Computed values

With r2SCAN meta-GGA, we obtain for the (100) surface plane of triclinic Ca10AlTi8NbSi10O50 (No. 2) (remark: perhaps lowered by a distortion) a specific surface energy of 1.09 J m-2.